Simulation summary

r2SCAN gives Ag4Au4In3 (Immm) a formation energy of -0.11 eV/atom.
r2SCAN predicts that ordered Sr0.5Ca0.5RuO4 (P-3m1) has a formation energy of -1.72 eV/atom.
r2SCAN predicts that Rb3Cu2ZnF9 (P-3m1) has a formation energy of -2.49 eV/atom.
r2SCAN gives ZrTaCu (P4/nmm) a formation energy of -0.05 eV/atom.